DFT results

A neutral Mn-on-Ga antisite defect in MoMnGaN (molybdenum manganese gallium nitride) (space group P3̄m1) (32-atom supercell, elemental reference states) was studied in DFT-r2SCAN (remark: doubtful: it includes the strain energy of another functional's geometry), where its ΔEf equals 0.0 eV. Mg₄ZnCdO₆ (magnesium zinc cadmium oxide) (space group Pm) was studied in DFT-HSE06, where its mixing enthalpy with respect to P2/m Mg₂ZnO₃ and P2/m Mg₂CdO₃ equals 2.347 meV atom⁻¹. Within WC, Pd at the Li position in Li₂O (lithium oxide) (space group Fm3̄m) (1 out of 32) is found to have a total magnetization of the cell of 1 μ_B and a highest spin moment of any atom of 0.597 μ_B. ordered Ni₂Sn₀.₅Ge₀.₅S₄ (space group F4̄3m) was studied in PET-OMat-S (machine-learned potential), where its cell volume per atom equals 18 Å³ per atom. Al at the Zn position in ordered Mg₀.₅Zn₀.₅Sc (space group P4mm) (1 out of 8) was studied in r2SCAN+rVV10, where its substitution energy E_sub equals -0.1 eV. Within r2SCAN+D3(BJ), a two-dimensional structure of Al₂Si₂P₃Br₃ (space group P31m) (thickness of 3 layers) is found to have a calculated Eg^dir of 2.341 eV. Within DFT-PBEsol, Ag substituting for Au (next to 12 Au) in RhAu7 (space group Fm-3m) (1 in 28) is found to have a substitution energy E_sub of -0.3 eV. Within BEEF-vdW, a thin (001)-oriented layer of intermetallic Mg₄Y₃Cu₂ (thickness ≈ 8 Å, indices referred to the ordered cell, Lu substituted for the outermost Y) (remark: doubtful) is found to have a density of electronic states g(E) within roughly 0.2 eV on either side of the Fermi level of 0.743 states/eV per atom. Within PBEsol+DMFT, intermetallic Ti₂PdCu₂Zn₂ (space group R3̄m) is found to have a calculated band gap of 0.0 eV. A (112̄0) slab of ordered Mg₀.₅Cd₀.₂₅Hg₀.₂₅Se (space group P3m1) (t_film = 6.4 Å) was studied in N12, where its valence band maximum below the vacuum level equals 5.5 eV. A neutral In-on-Na antisite defect (site 3 of 3) in Na₃InCl₆ (sodium indium chloride) (space group R3) (supercell size: 30 atoms) was studied in DFT-HSE06, where its average displacement of first-nearest-neighbor atoms away from the defect site equals 0.233 Å and its largest displacement of a host atom equals 0.409 Å. Within MACE-MPA-0 (machine-learned potential), a (010) slab of In₃PSb₂ (space group Cm) (t_film = 6.7 Å) is found to have a surface energy per unit area of 0.4 J/m^2. Within DFT-r2SCAN, a (110) slab of intermetallic HfZrRuRh (space group F4̄3m) (t_film = 6.9 Å) is found to have a surface energy per unit area of 1.9 J/m^2. Within r2SCAN+rVV10, K3NiO2 (space group P41212) is found to have a highest spin moment of any atom of 0.845 μ_B. Within DFT-r2SCAN, ordered InP₀.₇₅As₀.₂₅ (space group Pmm2) is found to have a lattice constant a of 4.213 Å, a lattice parameter b of 8.429 Å and a unit-cell edge length c of 5.950 Å. Rb₂PdO₂ (rubidium palladium oxide) (space group Cmc2₁) was studied in evGW@r2SCAN, where its calculated widest gap in the density of states around EF equals 3.802 eV and its calculated energy gap between occupied and unoccupied states equals 3.802 eV.